amorphous InGaZnO4 (cooled at 270 K/ps), 13 non-hydroxyl O atoms (those within 4 Å of the defect) at interstitial H (charge +1; as a hydroxyl; nearest metals Zn at 2.6 Å, Zn at 2.6 Å, Zn at 2.7 Å, In at 2.9 Å and Ga at 3.1 Å)
functional: r2SCAN meta-GGA
remark: not checked against measurements; a learned potential made the glass; without the cell's charged background, about 0.2 eV higher per unit of positive charge
mean initial-state O 1s binding-energy shift (relative to the same atoms without the defect): 0.03 eV